First-principles data

r²SCAN with semicore states gives an O atom (bonded to 2 In and 1 Ga at 1.83 to 2.17 Å) in In-Ga-Zn oxide (amorphous, 2:3:1 metal atomic ratio) (defect-free, quenched sample 7) (remark: such values missed their lab check; a learned potential made the glass) a ¹⁷O NMR quadrupolar coupling parameter C_Q of 5.38 MHz.

r²SCAN+rVV10 predicts that the band of the antisymmetric Si-H stretch of SiH3 bonded to Si (one mode per cell) at the reacting site after the step Si2H6(g) → Si2H5* + H* (at two bonded surface atoms (bare Si and bare Ge)) on Si(110) with adsorbed H covering the rest of the surface (1.3 nm² cell) (remark: the product may have lower forms) has an average length of the bonds undergoing the stretching vibration of 1.483 angstrom and a Cartesian force constant of the bonded pair projected onto the bond axis of 16.8 eV/Å².

ωB97M-V/SMD//B3LYP-D4 with no outer waters and a literature proton hydration energy predicts that the aqueous equilibrium [Ag(NO3)(H2O)3] ⇌ [Ag(NO3)(OH)]⁻ + 2 H2O + H⁺ (ligand, in any protonation state: nitrate) (remark: this method missed its lab check; the method's mean absolute error on like measurements is 4.1 log units) has a pK_a at 25 °C of 9.3 and a standard Gibbs free energy of reaction at 25 °C of 53.1 kJ/mol.

transition-state theory on r²SCAN+rVV10 gives the reaction O-H* + O-HfCl3* → (O)2HfCl2* + HCl (later ligand exchange; following O-H* + HfCl4 → O-HfCl3* + HCl; the grafted Hf is bonded to one O and one OH of the surface) on a-HfO$_2$ surface, OH coverage 6.7 nm⁻² (1.19 nm² cell) (remark: this method missed its lab check on barriers; a higher saddle may lie on the way; may be largely strain; one patch of a glass that a learned potential made; the products lie above the transition state) a log10[k(100 °C)/s⁻¹] of 1.0, a log10[k(200 °C)/s⁻¹] of 3.3, a log10[k(300 °C)/s⁻¹] of 4.8 and a log10[k(400 °C)/s⁻¹] of 5.9.

r²SCAN with half a core hole gives an O atom (neighbours Ga at 1.82 Å (which has 4 O), Zn at 1.94 Å (4 O), Zn at 1.96 Å (4 O)) in InGaZnO$_4$ in a low-density amorphous state at 5.24 g/cm³ (defect-free, quenched sample 7, 1 eV broadening, energy scale calibrated to ZnO's measured peak) (remark: not checked against measurements; a learned potential made the glass) an O K-edge absorption intensity at the top of peak 1 of 2 (as a cross section) of 1.17 Mb and a X-ray absorption cross-section σ at the 2nd of 2 O K-edge peaks of 0.44 Mb.

HSE predicts that V_P near the interface of an Al$_2$O$_3$ layer on the In-terminated InP(001) surface (7.9 Å into the InP from interface 2, the lower cation-terminated (001) face of InP against Al2O3, at a site bonded to 4 In) (remark: one site in one model) has a spin-only total magnetic moment of the supercell, charge state +2 of 1 μ_B, a closest In–In distance across the vacancy at charge +2 of 4.43 angstrom and a largest Hirshfeld-projected spin on any one atom, an In atom, charge state +2 of 0.28 μ_B.

r²SCAN+rVV10 gives H-saturated Ge(110) (one H bonded to each top Ge atom) after 8.8 H per nm² has been adsorbed (1.36 nm² cell) (remark: a rebuilt layer, which a real surface needn't reach) an average Bader charge before modification on lifted surface Ge bonded to 1 added H of 0.31 e and an average Bader charge after modification on lifted surface Ge bonded to 1 added H of 0.98 e.

HSE gives missing O atom with H added, near the boundary of amorphous ZrO$_2$ on amorphous SiO$_2$ (0.3 Å into the amorphous ZrO2 from interface 1) (remark: one site in one model; includes a wider rearrangement of the stack; its depth differs with its charge; not checked against measurements) an E$_B$, positive when bound, relative to interstitial H 4.0 Å deep in amorphous SiO$_2$, E$_F$ = E$_{CBM}$ of amorphous ZrO$_2$ of 0.79 eV.

DD-r²SCAN gives Nb at the Zr position next to Ge at the Zr position in monoclinic ZrO$_2$ (in its lowest form at each charge) (remark: the supercell may bias an open shell's anisotropy; not checked against measurements) a min eig(P$_{ij}$), elastic dipole tensor, q = -2, E$_F$ − E$_{VBM}$ = 0 (positive for expansion) of 4.6 eV, an elastic dipole tensor, middle principal component, q = -2, E$_F$ at VBM, positive if the defect expands the lattice of 7.3 eV and a largest elastic dipole eigenvalue at charge -2, Fermi energy at the valence-band maximum (positive if the lattice expands) of 17.1 eV.

HSE predicts that interstitial C near the interface of nitrided SiO2 on 4H-SiC(11-20) (5.3 Å into the amorphous SiO2 from interface 2, bonded to 1 O + 1 Si at charge +2, bonded to 1 O + 2 Si at charge -1) (remark: one site in one model; one charge is only metastable; includes a wider rearrangement of the stack; this method missed its lab check) has an E$_{opt}$(+1 → 0) above E$_V$ of 4H-SiC of 1.10 eV, a Franck-Condon shift in the final state of the +1 → 0 charge transition of 1.22 eV and a mass-weighted structural difference between the equilibrium geometries in charge states +1 and 0 of 2.0 amu^½ Å.

DD-r²SCAN gives a Ga-site vacancy next to P at the N position in wurtzite GaN in P6$_3$mc, hexagonal (net spin 1 μB at charge -2 and 0 μB at charge -3) (remark: the same atoms are lower as another defect; such values missed their lab check) a lattice relaxation energy in charge state -2, starting from the relaxed structure of charge state -3 of 0.48 eV, a mean number of phonons emitted (Huang–Rhys factor) on relaxing in charge state -2 from the charge -3 geometry of 12, an effective phonon energy ħΩ in charge state -2, along the -2/-3 configuration coordinate of 31 meV, a lattice relaxation energy in charge state -3, starting from the relaxed structure of charge state -2 of 0.51 eV, a mean number of phonons emitted (Huang–Rhys factor) on relaxing in charge state -3 from the charge -2 geometry of 13 and an effective phonon energy ħΩ in charge state -3, along the -2/-3 configuration coordinate of 31 meV.

r²SCAN gives vacancy-mediated migration of Pd in ZrB$_2$ in P6/mmm, hexagonal (on Zr's site, paired with a vacancy of Zr) (remark: not checked against measurements; may not be converged with the cell's size) a vacancy–solute binding energy, positive for attraction of 0.16 eV.